Simulation summary

CuCo$_{2}$Hf$_{2}$ (space group P4/mbm) by PET-OMat-S (machine-learned potential) → stiffness matrix element C44 63.95 GPa, ν (Hill average) 0.366, polycrystalline longitudinal sound velocity 4.190 km/s, speed of sound (shear waves, polycrystal) 1.927 km/s, Θ$_{D}$ (elastic) 260.9 K